Within r2SCAN meta-GGA, tetragonal BiOCl is found to have a mass per unit volume of 7.53 g/cc and an E_coh of 3.56 eV/atom. In the lab, it shows a density of 7.717 g/cm³ (tetragonal, E0_1 type).
Within r2SCAN meta-GGA, MgPd4Be3 (P4/mmm) is found to have a mass per unit volume of 8.08 g/cc, a signed distance to the hull of all other phases (positive above) of 1 meV/atom, an E_coh of 4.30 eV/atom and a density of states at the Fermi level of 0.21 per eV per atom.